Relaxed structures from a DFT study of an adlayer of CH on Rh(100)

They can include metastable forms and reference structures, such as a clean host or a free molecule. Learned potentials proposed many of the starting structures, and made any amorphous part.

A slab (C12H12Rh80), relaxed in rev-vdW-DF2 with the first 48 atoms held:
104
Lattice="10.7803 0 0 0 10.7803 0 0 0 22.5" pbc="T T F"
Rh 0 0 6
Rh 2.695 0 6
Rh 5.39 0 6
Rh 8.085 0 6
Rh 0 2.695 6
Rh 2.695 2.695 6
Rh 5.39 2.695 6
Rh 8.085 2.695 6
Rh 0 5.39 6
Rh 2.695 5.39 6
Rh 5.39 5.39 6
Rh 8.085 5.39 6
Rh 0 8.085 6
Rh 2.695 8.085 6
Rh 5.39 8.085 6
Rh 8.085 8.085 6
Rh 1.347 1.347 7.906
Rh 4.043 1.347 7.906
Rh 6.738 1.347 7.906
Rh 9.433 1.347 7.906
Rh 1.347 4.043 7.906
Rh 4.043 4.043 7.906
Rh 6.738 4.043 7.906
Rh 9.433 4.043 7.906
Rh 1.347 6.738 7.906
Rh 4.043 6.738 7.906
Rh 6.738 6.738 7.906
Rh 9.433 6.738 7.906
Rh 1.347 9.433 7.906
Rh 4.043 9.433 7.906
Rh 6.738 9.433 7.906
Rh 9.433 9.433 7.906
Rh 0 0 9.811
Rh 2.695 0 9.811
Rh 5.39 0 9.811
Rh 8.085 0 9.811
Rh 0 2.695 9.811
Rh 2.695 2.695 9.811
Rh 5.39 2.695 9.811
Rh 8.085 2.695 9.811
Rh 0 5.39 9.811
Rh 2.695 5.39 9.811
Rh 5.39 5.39 9.811
Rh 8.085 5.39 9.811
Rh 0 8.085 9.811
Rh 2.695 8.085 9.811
Rh 5.39 8.085 9.811
Rh 8.085 8.085 9.811
Rh 4.043 1.336 11.719
Rh 1.345 1.351 11.678
Rh 6.74 1.351 11.678
Rh 9.433 1.355 11.701
Rh 1.347 4.043 11.696
Rh 4.043 4.036 11.688
Rh 6.738 4.043 11.696
Rh 9.433 4.049 11.688
Rh 1.35 6.734 11.678
Rh 4.043 6.73 11.701
Rh 6.735 6.734 11.678
Rh 9.433 6.749 11.719
Rh 1.347 9.433 11.72
Rh 4.043 9.42 11.668
Rh 6.738 9.433 11.72
Rh 9.433 9.446 11.668
Rh 2.657 2.713 13.74
Rh 5.428 2.713 13.74
Rh 0.038 5.372 13.74
Rh 8.047 5.372 13.74
Rh 0.001 8.107 13.665
Rh 8.084 8.107 13.665
Rh 2.694 10.758 13.665
Rh 5.392 10.758 13.666
Rh 8.105 0.035 13.753
Rh 10.761 0.035 13.753
Rh 8.096 2.703 13.819
Rh 10.769 2.703 13.819
Rh 2.706 5.381 13.819
Rh 5.379 5.381 13.819
Rh 2.715 8.049 13.753
Rh 5.371 8.049 13.753
C 1.462 1.224 14.643
C 6.623 1.224 14.643
C 1.233 6.861 14.643
C 6.853 6.861 14.643
C 9.433 9.344 14.585
C 4.043 9.521 14.585
C 9.433 1.334 14.699
C 4.043 3.907 14.685
C 1.347 4.042 14.701
C 6.738 4.042 14.701
C 9.433 4.178 14.685
C 4.043 6.751 14.699
H 1.42 1.271 15.746
H 6.665 1.27 15.745
H 1.275 6.814 15.745
H 6.81 6.814 15.745
H 9.433 9.376 15.691
H 4.043 9.489 15.691
H 9.433 1.323 15.803
H 1.347 4.042 15.804
H 4.043 3.968 15.786
H 6.738 4.042 15.804
H 9.433 4.117 15.786
H 4.043 6.761 15.803

A slab (C14H14Rh80), relaxed in rev-vdW-DF2 with the first 48 atoms held:
108
Lattice="10.7803 0 0 0 10.7803 0 0 0 22.5" pbc="T T F"
Rh 0 0 6
Rh 2.695 0 6
Rh 5.39 0 6
Rh 8.085 0 6
Rh 0 2.695 6
Rh 2.695 2.695 6
Rh 5.39 2.695 6
Rh 8.085 2.695 6
Rh 0 5.39 6
Rh 2.695 5.39 6
Rh 5.39 5.39 6
Rh 8.085 5.39 6
Rh 0 8.085 6
Rh 2.695 8.085 6
Rh 5.39 8.085 6
Rh 8.085 8.085 6
Rh 1.347 1.347 7.906
Rh 4.043 1.347 7.906
Rh 6.738 1.347 7.906
Rh 9.433 1.347 7.906
Rh 1.347 4.043 7.906
Rh 4.043 4.043 7.906
Rh 6.738 4.043 7.906
Rh 9.433 4.043 7.906
Rh 1.347 6.738 7.906
Rh 4.043 6.738 7.906
Rh 6.738 6.738 7.906
Rh 9.433 6.738 7.906
Rh 1.347 9.433 7.906
Rh 4.043 9.433 7.906
Rh 6.738 9.433 7.906
Rh 9.433 9.433 7.906
Rh 0 0 9.811
Rh 2.695 0 9.811
Rh 5.39 0 9.811
Rh 8.085 0 9.811
Rh 0 2.695 9.811
Rh 2.695 2.695 9.811
Rh 5.39 2.695 9.811
Rh 8.085 2.695 9.811
Rh 0 5.39 9.811
Rh 2.695 5.39 9.811
Rh 5.39 5.39 9.811
Rh 8.085 5.39 9.811
Rh 0 8.085 9.811
Rh 2.695 8.085 9.811
Rh 5.39 8.085 9.811
Rh 8.085 8.085 9.811
Rh 1.347 1.347 11.694
Rh 4.042 1.347 11.687
Rh 6.738 1.347 11.707
Rh 9.433 1.347 11.687
Rh 1.348 4.042 11.687
Rh 4.043 4.043 11.686
Rh 6.738 4.043 11.687
Rh 9.433 4.043 11.685
Rh 1.347 6.737 11.707
Rh 4.043 6.737 11.687
Rh 6.738 6.738 11.694
Rh 9.432 6.738 11.687
Rh 1.347 9.433 11.687
Rh 4.043 9.432 11.685
Rh 6.738 9.432 11.687
Rh 9.433 9.433 11.685
Rh 5.355 2.73 13.732
Rh 8.121 2.731 13.731
Rh 2.731 5.354 13.731
Rh 10.745 5.355 13.732
Rh 2.73 8.12 13.731
Rh 10.745 8.12 13.731
Rh 5.354 10.744 13.731
Rh 8.12 10.745 13.732
Rh 0.012 0.013 13.816
Rh 2.682 0.012 13.816
Rh 0.013 2.683 13.816
Rh 2.683 2.682 13.816
Rh 5.403 5.402 13.816
Rh 8.073 5.403 13.816
Rh 5.402 8.072 13.816
Rh 8.072 8.073 13.816
C 1.348 1.347 14.747
C 4.171 1.348 14.698
C 9.304 1.347 14.698
C 6.738 3.914 14.698
C 4.043 4.042 14.708
C 9.433 4.042 14.708
C 1.348 4.171 14.698
C 3.914 6.738 14.698
C 6.738 6.737 14.747
C 9.561 6.737 14.698
C 1.347 9.303 14.698
C 4.042 9.433 14.708
C 9.433 9.433 14.708
C 6.738 9.561 14.698
H 4.098 1.348 15.799
H 9.378 1.348 15.799
H 4.043 4.042 15.81
H 6.738 3.988 15.799
H 9.433 4.042 15.81
H 1.348 4.097 15.799
H 3.988 6.738 15.799
H 9.488 6.738 15.799
H 1.347 9.377 15.799
H 4.043 9.433 15.81
H 9.433 9.433 15.81
H 6.737 9.487 15.799
H 1.348 1.348 15.851
H 6.738 6.738 15.851

A slab (C14H14Rh80), relaxed in rev-vdW-DF2 with the first 48 atoms held:
108
Lattice="10.7803 0 0 0 10.7803 0 0 0 22.5" pbc="T T F"
Rh 0 0 6
Rh 2.695 0 6
Rh 5.39 0 6
Rh 8.085 0 6
Rh 0 2.695 6
Rh 2.695 2.695 6
Rh 5.39 2.695 6
Rh 8.085 2.695 6
Rh 0 5.39 6
Rh 2.695 5.39 6
Rh 5.39 5.39 6
Rh 8.085 5.39 6
Rh 0 8.085 6
Rh 2.695 8.085 6
Rh 5.39 8.085 6
Rh 8.085 8.085 6
Rh 1.347 1.347 7.906
Rh 4.043 1.347 7.906
Rh 6.738 1.347 7.906
Rh 9.433 1.347 7.906
Rh 1.347 4.043 7.906
Rh 4.043 4.043 7.906
Rh 6.738 4.043 7.906
Rh 9.433 4.043 7.906
Rh 1.347 6.738 7.906
Rh 4.043 6.738 7.906
Rh 6.738 6.738 7.906
Rh 9.433 6.738 7.906
Rh 1.347 9.433 7.906
Rh 4.043 9.433 7.906
Rh 6.738 9.433 7.906
Rh 9.433 9.433 7.906
Rh 0 0 9.811
Rh 2.695 0 9.811
Rh 5.39 0 9.811
Rh 8.085 0 9.811
Rh 0 2.695 9.811
Rh 2.695 2.695 9.811
Rh 5.39 2.695 9.811
Rh 8.085 2.695 9.811
Rh 0 5.39 9.811
Rh 2.695 5.39 9.811
Rh 5.39 5.39 9.811
Rh 8.085 5.39 9.811
Rh 0 8.085 9.811
Rh 2.695 8.085 9.811
Rh 5.39 8.085 9.811
Rh 8.085 8.085 9.811
Rh 6.734 1.344 11.711
Rh 9.431 1.346 11.687
Rh 1.343 1.351 11.693
Rh 4.034 1.356 11.678
Rh 1.347 4.043 11.686
Rh 4.039 4.047 11.693
Rh 6.736 4.04 11.687
Rh 9.434 4.044 11.69
Rh 1.346 6.736 11.69
Rh 4.044 6.74 11.687
Rh 6.741 6.733 11.693
Rh 9.434 6.737 11.686
Rh 1.35 9.434 11.687
Rh 4.046 9.436 11.711
Rh 6.746 9.424 11.678
Rh 9.437 9.429 11.693
Rh 5.39 0 13.639
Rh 2.669 0.045 13.742
Rh 5.345 2.721 13.742
Rh 8.114 2.724 13.734
Rh 2.666 8.056 13.734
Rh 5.436 8.059 13.742
Rh 8.111 10.735 13.742
Rh 0 0 13.814
Rh 0.004 2.687 13.807
Rh 2.686 2.704 13.813
Rh 0 5.39 13.8
Rh 2.703 5.386 13.807
Rh 5.39 5.39 13.814
Rh 8.077 5.394 13.807
Rh 8.095 8.076 13.813
Rh 10.776 8.093 13.807
C 4.167 1.223 14.67
C 1.357 1.339 14.727
C 9.298 1.339 14.699
C 6.73 3.908 14.699
C 1.344 4.046 14.733
C 4.052 4.033 14.727
C 9.42 4.03 14.717
C 6.729 6.747 14.727
C 9.436 6.734 14.733
C 1.361 6.751 14.717
C 4.051 6.873 14.699
C 1.483 9.441 14.699
C 9.423 9.442 14.727
C 6.614 9.557 14.67
H 1.357 1.338 15.83
H 4.111 1.279 15.771
H 9.377 1.343 15.799
H 4.053 4.033 15.83
H 6.734 3.987 15.799
H 9.422 4.032 15.819
H 1.339 4.051 15.835
H 1.358 6.748 15.819
H 6.728 6.747 15.83
H 9.441 6.73 15.835
H 4.047 6.793 15.799
H 1.403 9.437 15.799
H 9.423 9.443 15.83
H 6.669 9.502 15.772

A slab (C14H14Rh80), relaxed in rev-vdW-DF2 with the first 48 atoms held:
108
Lattice="10.7803 0 0 0 10.7803 0 0 0 22.5" pbc="T T F"
Rh 0 0 6
Rh 2.695 0 6
Rh 5.39 0 6
Rh 8.085 0 6
Rh 0 2.695 6
Rh 2.695 2.695 6
Rh 5.39 2.695 6
Rh 8.085 2.695 6
Rh 0 5.39 6
Rh 2.695 5.39 6
Rh 5.39 5.39 6
Rh 8.085 5.39 6
Rh 0 8.085 6
Rh 2.695 8.085 6
Rh 5.39 8.085 6
Rh 8.085 8.085 6
Rh 1.347 1.347 7.906
Rh 4.043 1.347 7.906
Rh 6.738 1.347 7.906
Rh 9.433 1.347 7.906
Rh 1.347 4.043 7.906
Rh 4.043 4.043 7.906
Rh 6.738 4.043 7.906
Rh 9.433 4.043 7.906
Rh 1.347 6.738 7.906
Rh 4.043 6.738 7.906
Rh 6.738 6.738 7.906
Rh 9.433 6.738 7.906
Rh 1.347 9.433 7.906
Rh 4.043 9.433 7.906
Rh 6.738 9.433 7.906
Rh 9.433 9.433 7.906
Rh 0 0 9.811
Rh 2.695 0 9.811
Rh 5.39 0 9.811
Rh 8.085 0 9.811
Rh 0 2.695 9.811
Rh 2.695 2.695 9.811
Rh 5.39 2.695 9.811
Rh 8.085 2.695 9.811
Rh 0 5.39 9.811
Rh 2.695 5.39 9.811
Rh 5.39 5.39 9.811
Rh 8.085 5.39 9.811
Rh 0 8.085 9.811
Rh 2.695 8.085 9.811
Rh 5.39 8.085 9.811
Rh 8.085 8.085 9.811
Rh 1.347 1.348 11.694
Rh 4.042 1.347 11.683
Rh 6.738 1.348 11.71
Rh 9.434 1.347 11.683
Rh 1.347 4.043 11.684
Rh 4.04 4.043 11.69
Rh 6.737 4.043 11.681
Rh 9.435 4.043 11.69
Rh 1.348 6.738 11.694
Rh 4.042 6.738 11.683
Rh 6.737 6.737 11.709
Rh 9.434 6.738 11.683
Rh 1.348 9.433 11.685
Rh 4.04 9.433 11.69
Rh 6.738 9.432 11.682
Rh 9.435 9.432 11.69
Rh 5.369 2.717 13.738
Rh 8.104 2.716 13.738
Rh 5.369 5.368 13.738
Rh 8.105 5.368 13.739
Rh 5.37 8.107 13.738
Rh 8.107 8.108 13.739
Rh 5.37 10.759 13.738
Rh 8.107 10.759 13.738
Rh 0.006 0.005 13.806
Rh 2.69 0.005 13.805
Rh 0.004 2.689 13.806
Rh 2.689 2.69 13.805
Rh 0.005 5.396 13.807
Rh 2.689 5.395 13.807
Rh 0.007 8.08 13.806
Rh 2.691 8.08 13.807
C 6.737 4.044 14.649
C 6.739 9.431 14.649
C 1.348 1.347 14.734
C 4.179 1.348 14.7
C 9.295 1.349 14.7
C 1.347 4.043 14.729
C 4.065 4.042 14.704
C 9.409 4.043 14.704
C 1.347 6.738 14.736
C 4.179 6.738 14.701
C 9.298 6.737 14.7
C 1.348 9.433 14.729
C 4.066 9.433 14.704
C 9.411 9.432 14.704
H 1.348 1.347 15.837
H 4.093 1.348 15.799
H 9.38 1.349 15.8
H 1.347 4.042 15.832
H 4.067 4.042 15.806
H 6.737 4.043 15.753
H 9.407 4.043 15.806
H 1.347 6.738 15.839
H 4.094 6.737 15.8
H 9.384 6.737 15.799
H 1.349 9.434 15.832
H 4.068 9.434 15.806
H 6.739 9.432 15.753
H 9.409 9.433 15.806

A slab (C14H14Rh80), relaxed in rev-vdW-DF2 with the first 48 atoms held:
108
Lattice="10.7803 0 0 0 10.7803 0 0 0 22.5" pbc="T T F"
Rh 0 0 6
Rh 2.695 0 6
Rh 5.39 0 6
Rh 8.085 0 6
Rh 0 2.695 6
Rh 2.695 2.695 6
Rh 5.39 2.695 6
Rh 8.085 2.695 6
Rh 0 5.39 6
Rh 2.695 5.39 6
Rh 5.39 5.39 6
Rh 8.085 5.39 6
Rh 0 8.085 6
Rh 2.695 8.085 6
Rh 5.39 8.085 6
Rh 8.085 8.085 6
Rh 1.347 1.347 7.906
Rh 4.043 1.347 7.906
Rh 6.738 1.347 7.906
Rh 9.433 1.347 7.906
Rh 1.347 4.043 7.906
Rh 4.043 4.043 7.906
Rh 6.738 4.043 7.906
Rh 9.433 4.043 7.906
Rh 1.347 6.738 7.906
Rh 4.043 6.738 7.906
Rh 6.738 6.738 7.906
Rh 9.433 6.738 7.906
Rh 1.347 9.433 7.906
Rh 4.043 9.433 7.906
Rh 6.738 9.433 7.906
Rh 9.433 9.433 7.906
Rh 0 0 9.811
Rh 2.695 0 9.811
Rh 5.39 0 9.811
Rh 8.085 0 9.811
Rh 0 2.695 9.811
Rh 2.695 2.695 9.811
Rh 5.39 2.695 9.811
Rh 8.085 2.695 9.811
Rh 0 5.39 9.811
Rh 2.695 5.39 9.811
Rh 5.39 5.39 9.811
Rh 8.085 5.39 9.811
Rh 0 8.085 9.811
Rh 2.695 8.085 9.811
Rh 5.39 8.085 9.811
Rh 8.085 8.085 9.811
Rh 1.346 1.347 11.704
Rh 4.043 1.347 11.686
Rh 6.737 1.347 11.686
Rh 9.434 1.347 11.704
Rh 1.35 4.042 11.692
Rh 4.047 4.046 11.686
Rh 6.734 4.046 11.686
Rh 9.43 4.042 11.692
Rh 1.346 6.738 11.691
Rh 4.042 6.738 11.689
Rh 6.739 6.738 11.689
Rh 9.434 6.738 11.692
Rh 1.35 9.433 11.691
Rh 4.047 9.43 11.686
Rh 6.734 9.43 11.686
Rh 9.43 9.433 11.691
Rh 2.737 2.721 13.731
Rh 8.043 2.721 13.731
Rh 0 2.75 13.669
Rh 0 10.725 13.668
Rh 2.737 10.754 13.731
Rh 8.043 10.754 13.731
Rh 5.39 0.011 13.809
Rh 5.39 2.684 13.809
Rh 0 5.404 13.823
Rh 2.687 5.396 13.811
Rh 5.39 5.388 13.802
Rh 8.094 5.396 13.811
Rh 0 8.071 13.823
Rh 2.687 8.079 13.811
Rh 5.39 8.088 13.802
Rh 8.094 8.079 13.811
C 3.924 1.348 14.708
C 6.857 1.347 14.708
C 1.339 3.892 14.69
C 9.441 3.892 14.69
C 4.034 4.032 14.719
C 6.747 4.032 14.719
C 1.347 6.738 14.743
C 4.043 6.738 14.732
C 6.737 6.738 14.732
C 9.433 6.738 14.743
C 4.034 9.444 14.719
C 6.747 9.444 14.719
C 1.339 9.583 14.69
C 9.441 9.583 14.689
H 3.992 1.348 15.809
H 6.789 1.347 15.809
H 1.325 3.969 15.79
H 4.033 4.03 15.822
H 6.748 4.03 15.822
H 9.455 3.969 15.79
H 1.342 6.738 15.847
H 4.048 6.738 15.834
H 6.732 6.738 15.834
H 9.438 6.738 15.847
H 4.033 9.445 15.821
H 6.748 9.445 15.821
H 1.325 9.506 15.79
H 9.455 9.506 15.79

A slab (C16H16Rh80), relaxed in rev-vdW-DF2 with the first 48 atoms held:
112
Lattice="10.7803 0 0 0 10.7803 0 0 0 22.5" pbc="T T F"
Rh 0 0 6
Rh 2.695 0 6
Rh 5.39 0 6
Rh 8.085 0 6
Rh 0 2.695 6
Rh 2.695 2.695 6
Rh 5.39 2.695 6
Rh 8.085 2.695 6
Rh 0 5.39 6
Rh 2.695 5.39 6
Rh 5.39 5.39 6
Rh 8.085 5.39 6
Rh 0 8.085 6
Rh 2.695 8.085 6
Rh 5.39 8.085 6
Rh 8.085 8.085 6
Rh 1.347 1.347 7.906
Rh 4.043 1.347 7.906
Rh 6.738 1.347 7.906
Rh 9.433 1.347 7.906
Rh 1.347 4.043 7.906
Rh 4.043 4.043 7.906
Rh 6.738 4.043 7.906
Rh 9.433 4.043 7.906
Rh 1.347 6.738 7.906
Rh 4.043 6.738 7.906
Rh 6.738 6.738 7.906
Rh 9.433 6.738 7.906
Rh 1.347 9.433 7.906
Rh 4.043 9.433 7.906
Rh 6.738 9.433 7.906
Rh 9.433 9.433 7.906
Rh 0 0 9.811
Rh 2.695 0 9.811
Rh 5.39 0 9.811
Rh 8.085 0 9.811
Rh 0 2.695 9.811
Rh 2.695 2.695 9.811
Rh 5.39 2.695 9.811
Rh 8.085 2.695 9.811
Rh 0 5.39 9.811
Rh 2.695 5.39 9.811
Rh 5.39 5.39 9.811
Rh 8.085 5.39 9.811
Rh 0 8.085 9.811
Rh 2.695 8.085 9.811
Rh 5.39 8.085 9.811
Rh 8.085 8.085 9.811
Rh 1.348 1.347 11.683
Rh 4.043 1.347 11.683
Rh 6.738 1.347 11.683
Rh 9.433 1.347 11.684
Rh 1.348 4.043 11.683
Rh 4.043 4.043 11.683
Rh 6.738 4.043 11.684
Rh 9.433 4.043 11.684
Rh 1.348 6.738 11.684
Rh 4.043 6.738 11.684
Rh 6.738 6.738 11.684
Rh 9.433 6.738 11.684
Rh 1.348 9.433 11.684
Rh 4.043 9.433 11.684
Rh 6.738 9.433 11.684
Rh 9.433 9.433 11.684
Rh 0 0 13.804
Rh 2.695 0 13.804
Rh 5.39 0 13.804
Rh 8.085 0 13.804
Rh 0 2.695 13.804
Rh 2.696 2.695 13.804
Rh 5.391 2.695 13.804
Rh 8.086 2.695 13.804
Rh 0 5.39 13.804
Rh 2.696 5.39 13.804
Rh 5.391 5.39 13.804
Rh 8.086 5.39 13.803
Rh 0 8.085 13.804
Rh 2.696 8.085 13.804
Rh 5.391 8.085 13.804
Rh 8.086 8.085 13.803
C 1.348 1.347 14.737
C 4.043 1.347 14.737
C 6.738 1.347 14.737
C 9.433 1.347 14.737
C 1.348 4.042 14.737
C 4.043 4.042 14.737
C 6.738 4.042 14.736
C 9.433 4.042 14.737
C 1.348 6.738 14.737
C 4.043 6.737 14.736
C 6.738 6.737 14.736
C 9.433 6.737 14.736
C 1.348 9.433 14.737
C 4.043 9.433 14.737
C 6.738 9.433 14.737
C 9.433 9.432 14.737
H 1.348 1.347 15.84
H 4.043 1.347 15.84
H 6.739 1.347 15.839
H 9.433 1.347 15.839
H 1.348 4.043 15.84
H 4.043 4.043 15.839
H 6.738 4.043 15.839
H 9.433 4.043 15.839
H 1.348 6.737 15.839
H 4.043 6.737 15.839
H 6.738 6.737 15.839
H 9.433 6.737 15.838
H 1.348 9.433 15.839
H 4.043 9.433 15.839
H 6.739 9.433 15.839
H 9.433 9.432 15.839
